Calculated properties

Calculations on the ordered TlAl$_{0.5}$In$_{0.5}$Se$_{2}$ (100) surface [I$\bar{4}$2m, tetragonal] (12.0 Å film) with r²SCAN yield a γ$_{surf}$ of 0.20 J m-2. With rev-vdW-DF2, we obtain for an isolated sheet of ordered NiS$_{0.5}$Se$_{0.5}$ [P4mm, tetragonal] (1 layer) (remark: doubtful) a cleavage energy of 0.51 J m-2. With PBE, we obtain for the (11-20) surface of B2AsSb [R3m] (3.6 Å film) a γ$_{surf}$ of 0.85 J m-2. Calculations on LaScGe [I4/mmm] with r²SCAN yield a density of states within about 0.2 eV of the Fermi energy of 1.198 states/eV per atom. Calculations on BiSbTe$_{3}$ [C2/m, monoclinic] with SevenNet-0+D3(BJ) (machine-learned potential) yield an atomic volume of 32.5 Å^3/atom. Calculations on neutral antisite hafnium on the silicon sublattice (Hf$_{Si}$) (site 1 of 2) in ordered Hf$_{0.5}$Zr$_{0.5}$SiO$_{4}$ [I$\bar{4}$, tetragonal] (24-atom cell) with HSE03 yield a computed maximum gap around the Fermi energy of 5.729 eV and a computed E$_{LUMO}$ − E$_{HOMO}$ of 5.729 eV. With PBEsol, we obtain for the ScYN$_{2}$ (010) surface [C2/m, monoclinic] (6.6 Å film) an average nearest-neighbor distance of 2.116 angstrom, a slab thickness between the outermost nuclei of 4.996 angstrom and a minimum interatomic distance of 2.042 angstrom. Calculations on the (001) surface of GaAl2 [C2/m] (14.1 Å film) with PBE yield an electron work function of 4.06 eV. With r²SCAN, we obtain for the NiPtCoFe (110) surface [P4mm, tetragonal] (3.7 Å film) a density of states within about 0.2 eV of the Fermi energy of 0.835 states/eV per atom, a spin polarization near the Fermi level of -66.81 % and a largest atomic spin magnetic moment of 3.195 μB. With PBEsol, we obtain for the CsCl-type NiBe (110) surface (11.0 Å film) a density of states within about 0.2 eV of the Fermi energy of 0.411 states/eV per atom. Calculations on Cs2Pd2PtSe4 [Fmmm] with MS2 (remark: doubtful: it includes the strain energy of another functional's geometry) yield a formation enthalpy of -0.75 eV atom⁻¹. With RPBE, we obtain for the (11-20) surface of MgZn3S4 [P3m1] (5.7 Å film) an ionization potential of 6.14 eV. Calculations on In$_{2}$Al$_{2}$Sb$_{3}$N [Cmm2, orthorhombic] with PBEsol (remark: doubtful: this method may have relaxed the cell to another structure than the given one) yield a density of states within about 0.4 eV of the Fermi energy of 0.271 states/eV per atom. With PET-OMAD-S+D3(BJ) (machine-learned potential), we obtain for a neutral missing selenium atom (v$_{Se}$) (site 5 of 7) in ordered W$_{0.5}$Mo$_{0.5}$Se$_{1.75}$Te$_{0.25}$ [P3m1, trigonal] (36-atom cell, from the pure elements) a formation energy of 3.50 eV. Calculations on the half-Heusler NiScSb (110) surface [F$\bar{4}$3m, cubic] (6.4 Å film) with r²SCAN yield an electron work function of 3.95 eV. With BLYP, we obtain for Mg$_{7}$SiN$_{6}$ [Ibam, orthorhombic] a computed E$_{g}$ of 1.78 eV.